Nb₄N₃ (space group I4/mmm, tetragonal), vacancy-mediated migration of Ir, replacing niobium, with a niobium-site vacancy as its partner / r²SCAN (remark: this method missed its lab check) / activation energy of diffusion at a fixed vacancy concentration 3.09 eV
TiSi2 (space group Cmcm), Ta on Si's site, the lowest of the inequivalent sites, rich limits set by the pure elements or spontaneous vacancies, ignoring other compounds / optB86b-vdW on r2SCAN geometries (remark: not checked against measurements) / solution energy (Ti-rich, Ta from bulk Ta) 0.37 eV / solution energy (Si-rich, Ta from bulk Ta) 1.22 eV
2H-WSe2 (P63/mmc) with O on 6.25% of the Se sites (2.0×10²¹ cm⁻³), bulk layered crystal, periodic array of neutral dopants, at the undoped r2SCAN+rVV10 lattice, no spin-orbit coupling / LAK on r2SCAN+rVV10 geometries (remark: not checked against measurements) / shift on doping of the lowest level into which the valence band edge splits -0.709 eV / spectral weight of the lowest level into which the valence band edge splits 8 % / shift on doping of the second-lowest level into which the valence band edge splits 0.171 eV / spectral weight of the second-lowest level into which the valence band edge splits 85 %
amorphous-phase In₂O₃, In atom (neighbours O at 2.09, 2.13, 2.15, 2.28, 2.31 and 2.35 Å; nearest metal In at 3.16 Å; 2.55 Å from the defect) at interstitial H (charge +1; as a hydroxyl; nearest metals In at 2.6 Å, In at 2.6 Å, In at 2.6 Å, In at 2.7 Å and In at 2.8 Å) / LAK on r2SCAN geometries (remark: such values missed their lab check, which had only other elements; a learned potential made the glass) / quadrupole coupling C_Q of ¹¹⁵In -183 MHz / field-gradient asymmetry η 0.80
tetragonal SnO₂ (P42/mnm) with 4.17% of the Sn atoms replaced by Se (1.1×10²¹ cm⁻³), neutral dopants arranged periodically, fixed undoped r2SCAN cell, without spin-orbit interaction / TASK on r2SCAN geometries (remark: not checked against measurements) / band velocity relative to the undoped band's (corrected for the array's band folding, conduction band, at the level that one electron per dopant would reach) 0.90 / spectral weight kept by the unfolded band (conduction band, at the level that one electron per dopant would reach) 86 % / share of the band on Se (conduction band, at the level that one electron per dopant would reach) 3.1 % / share of the band on the replaced atom before doping (conduction band, at the level that one electron per dopant would reach) 2.3 %
amorphous In-Ga-O with In:Ga = 3:1, O atom (bonded to 2 In and 1 Ga; 2.08 Å from the defect) at an O vacancy (charge 0; the missing O was bonded to 2 In and 2 Ga; nearest metals Ga at 1.7 Å, In at 2.3 Å, Ga at 2.4 Å, In at 2.5 Å and Ga at 3.5 Å) / LAK on r2SCAN geometries (remark: such values missed their lab check; a learned potential made the glass; the structure isn't a minimum in HSE06; it may ionize in a larger cell) / quadrupole coupling C_Q of ¹⁷O 6.06 MHz
gaseous SeHBr, name: bromohydridoselenium / binary-encounter-Bethe (BEB) theory on G0W0 levels//ωB97X-D3(BJ) (remark: not checked against measurements) / total electron-impact ionization cross section at 10 eV 0.155 Å² / total electron-impact ionization cross section at 12 eV 0.740 Å² / total electron-impact ionization cross section at 15 eV 2.29 Å² / total electron-impact ionization cross section at 20 eV 4.68 Å² / total electron-impact ionization cross section at 30 eV 7.45 Å² / total electron-impact ionization cross section at 50 eV 9.15 Å²
initially bare 4H-SiC(11-20) after adsorption of 7.5 HF per nm², 1.07 nm² slab cell / r2SCAN+rVV10 / mean Bader charge before the modification (surface C bonded to 1 H of the added atoms) -2.76 e / mean Bader charge after the modification (surface C bonded to 1 H of the added atoms) -2.26 e / mean length of the intact back bonds to Si before the modification (surface C bonded to 1 H of the added atoms) 1.793 Å / mean length of the intact back bonds to Si after the modification (surface C bonded to 1 H of the added atoms) 1.858 Å
shorted FeCAP made of (001)-oriented Pca21 Hf₀.₅Zr₀.₅O₂ and (111)-oriented, titanium-terminated TiN electrodes, 8 cation planes thick, ordered alloy, rock-salt TiN strained to fit the film, abrupt single-domain model, polarization counted from cubic fluorite, with 1/2 O removed and 1/2 F added for each outermost cation at its top interface, polarized toward the top interface / LDA on r2SCAN+rVV10 geometries (remark: not checked against measurements; the reference film became distorted at an interface) / shift of the top interface's electron barrier from the stoichiometric interface's 0.34 eV
wurtzite gallium mononitride, substitutional Mn impurity at the Ga site, charge +1, spin 3/2, about Cs symmetry, nucleus: Ga with 4 N at 1.93 to 2.00 Å, 3.21 Å from the atom with the most spin, mean of 2 alike / HSE (remark: the isotropic part lacks core polarization) / isotropic ⁶⁹Ga hyperfine coupling a 26.3 MHz / axial ⁶⁹Ga hyperfine coupling b (A∥ = a + 2b) 1.52 MHz
Si0.5Ge0.5(100)-(2×1), with one Cl on each dimer atom, after adsorbing 13.1 O per nm², 1.23 nm² cell / r2SCAN+rVV10 (remark: a rebuilt layer, which a real surface needn't reach; from a provisional projection; one random arrangement of the alloy) / mean ICOHP of the intact back bonds to Ge, Si before the modification (surface Si bonded to 2 O of the added atoms) -5.45 eV / mean ICOHP of the intact back bonds to Ge, Si after the modification (surface Si bonded to 2 O of the added atoms) -5.46 eV
Ge(110) slab with H atoms on the remaining surface sites, band of the rock of GeH3 bonded to Ge (2 modes per cell) at the reacting site before the step GeH3* → GeH* + H2(g) (at two bonded surface atoms (Ge-GeH3 and Ge-H)), 1.4 nm² per periodic cell / GGA-PBEsol (remark: not checked against measurements) / infrared intensity (per cell, field normal to the surface) 1.6 km/mol
pre-reactive complex for the protonolysis reaction Sn(CH₃O)Cl₃ + CH₃OH → Sn(CH₃O)₂Cl₂ + HCl in the gas phase, multiplicity = 1 / ωB97M-V//ωB97X-D3(BJ) (remark: not checked against measurements) / enthalpy at 298 K relative to the separated reactants -52.0 kJ/mol
Sr/Mo co-doped tetragonal HfO₂ (P42/nmc) with 3.12% Sr and 3.12% Mo on the cation sites, zero stress, one Hf₃₀SrMoO₆₄ special quasirandom structure (SQS) / HSE06 on r2SCAN+rVV10 geometries (remark: not checked against measurements; the tetragonal cell is distorted, and is tetragonal only on average) / highest filled level relative to the polar Pca21 phase's (aligned at the anions) -0.17 eV / lowest empty level relative to the polar Pca21 phase's (aligned at the anions) 0.47 eV
a-SiO₂ (4.1 OH/nm²), band of the Si-O stretch of OH bonded to Si (mixed with the bend of OH bonded to Si; motion of the slab's own bonds; the higher in wavenumber of 2 such; one mode per cell) at the reacting site before the step O-H* + Si(nPr)(OMe)3 → O-Si(OMe)3* + C3H8, 1.5 nm² per periodic cell / r2SCAN+rVV10 (remark: one small patch, and a learned potential made the glass) / mean length of the stretching bonds 1.596 Å / Cartesian force constant between the bond's two atoms (along the bond) 32.1 eV/Å² / share of the named motion in the band 46 %
diffusion of the pair of substitutional Ti and a vacancy on Rh sites along the Σ5 (310)[001] symmetric tilt grain boundary in CsCl-type RhAl / r²SCAN (remark: not checked against measurements; a path might leave an antisite behind; may depend on the cell's width; not relaxed in its magnetic state) / migration barrier in the easiest direction minus the bulk's -2.29 eV / migration barrier in the easiest direction minus the bulk's, plus the segregation energy -3.95 eV
bare AlN(10-10), ordered monolayer of the phosphonic acid C12H24F3O3P (R-PO(OH)2 → RPO3H* + H*, R = 12,12,12-trifluorododecyl, H* on a surface anion) / optB88-vdW on rev-vdW-DF2 geometries (remark: not checked against measurements; a small difference, which magnifies errors; at one density or more, protons moved, so the layer isn't quite the equation's product) / reaction energy per added molecule (on going from 2.59 to 3.24 per nm², negative if favourable) -8.9 eV
the gas-phase protolysis Mo(OH)2F4 + H2O → Mo(OH)3F3 + HF / ωB97X-D3(BJ) / reaction entropy at 298 K and 1 bar -10.2 J/(mol K) / zero-point contribution to the reaction enthalpy -1.1 kJ/mol
Zr diffusion along the Σ13 (320)[001] symmetric tilt grain boundary in fcc Cu / RPBE (remark: the same calculation in r2SCAN missed its lab check) / migration barrier of the pair of substitutional Zr and a vacancy on Cu sites (along [001]) 1.30 eV / migration barrier of the pair of substitutional Zr and a vacancy on Cu sites (along [2-30]) 1.85 eV / migration barrier of the Zr interstitial or interstitialcy (along [001]) 1.63 eV
an extra La atom in amorphous La2Si2O7, charge +3, mean over cells / HSE06 on r2SCAN geometries (remark: not checked against measurements; a learned potential made the glass) / barrier to migrate 10 Å from its lowest site 4.17 eV
H transfer to the surface (SiH₃Cl* → SiH₂Cl* + H*) on the Si-terminated (112) slab of tetragonal MoSi₂ with a preadsorbed Br layer of 6.5 atoms nm⁻², slab cell with a surface area of 1.24 nm² / optB88-vdW//rev-vdW-DF2 (remark: the same calculation in rev-vdW-DF2 missed its lab check on clean surfaces' barriers; the layer has a lower arrangement that the search missed; the barrier may be too high, as the path starts above the reactants' lowest state; the surface itself rearranges; the layer rearranges into a higher form than its reference, and a lower one may exist; it binds differently on the clean surface) / energy of the transition state less that on the clean surface, both relative to the gas 0.63 eV
CuAu-I ordered InGaAs2 (space group P-4m2), Re on Ga's site, net spin 1 μB at charge +1 and 0 μB at charge 0 / HISS (remark: such values missed their lab check) / emission width at 0 K (electron capture at charge +1) 0.10 eV / emission width at 0 K (hole capture at charge 0) 0.10 eV
H-terminated Ge(001)-(2×1) except at the reaction site, reaction Si2H6(g) → SiH3* + SiH3* (dissociative adsorption; SiH3 goes to the Ge atom and SiH3 to the B atom) at the two atoms of one dimer (bare Ge and bare B), in-plane supercell area 2.56 nm² / HSE06-D3(BJ)//r2SCAN+rVV10 (remark: not checked against measurements; its electronic state is in doubt) / reaction energy (from the separated reactants to the product) -1.89 eV
hafnium dioxide (HfO₂) (space group Pca2₁, orthorhombic), N-F pair (N(O)–F(O)), charge -1, spin 1/2, on the O site with 3 Hf at a mean 2.10 Å and the O site with 4 Hf at a mean 2.18 Å, about C1 symmetry, nucleus: Hf with 7 O at 2.06 to 2.25 Å, 3.15 Å from the atom with the most spin / DD-PBE0 on HSE06 geometries (remark: this charge is never the stable one; the electron may be partly the host's own) / net spin on the atom (in its Voronoi cell) 0.225 electrons